| compound | symmetry | case | method | result |
|---|---|---|---|---|
| ThCr2Si2-type LaCo₂P₂ | I4/mmm | +3% (110) biaxial strain | GGA-PBEsol | DOS near EF (about ±0.2 eV) 0.798 states/eV per atom; avg. in-plane stress (+ = tension) 5.977 GPa |
| V2MoReS8 | - | sheet, +3% uniaxial strain in its plane, at right angles to a shortest lattice vector | CHGNet 0.3.0 (machine-learned potential) | energy difference ΔE with respect to the unstrained lattice 3.909 meV per atom; uniaxial membrane stress (negative in compression) 1.377 N/m |